Calculated properties

reaction (MeCp)* → cyclo[C(CH2)CHCHCHCH]* + H* on Rh(111)
functional: r2SCAN+rVV10//rev-vdW-DF2
remark: the same calculation in rev-vdW-DF2 missed its lab check; the slab's lower magnetic state isn't used
ETS − EIS, with the adsorbed reactant as initial state: 0.34 eV

the reaction NH2NH* → NH2N* + H* on Mo(110)
functional: optB88-vdW//rev-vdW-DF2
remark: the same calculation in rev-vdW-DF2 missed its lab check
ETS − EIS, with the adsorbed reactant as initial state: 1.08 eV

CH2C(O)CHCO* → CH2C(CH)O* + CO* on Ru(0001)
functional: rev-vdW-DF2
remark: this method missed its lab check
ETS − EIS, with the adsorbed reactant as initial state: 0.93 eV

surface reaction CH3CH2CH2CH3_ads → CH3CH2CH2CH2_ads + H_ads on single-crystal Ir(211)
functional: rev-vdW-DF2
remark: this method missed its lab check
ETS − EIS, with the adsorbed reactant as initial state: 0.32 eV
transition-state energy referenced to the vapour-phase reactant: -0.36 eV